DFT results

[hybrid DFT (HSE06)] monoclinic O2Zr (P2_1/c, monoclinic), defect pair of Cl at the O position and a vacant O site, charge -2, spin 1/2, on the O site with 4 Zr at a mean 2.21 Å and the O site with 3 Zr at a mean 2.09 Å, about C1 symmetry, nucleus: Zr with 6 O at 2.08 to 2.28 Å, 3.28 Å from the atom with the most spin (remark: hardly checked against measurements for such a metal; much of the isotropic part may be the PAW potential's error; the isotropic part is numerically unsure by about 3 MHz; the orbital term is left out, and may be large; the isotropic part lacks core polarization): principal ⁹¹Zr hyperfine value (smallest in size) = -5.05 MHz, principal ⁹¹Zr hyperfine value (middle in size) = 6.56 MHz, principal ⁹¹Zr hyperfine value (largest in size) = -7.70 MHz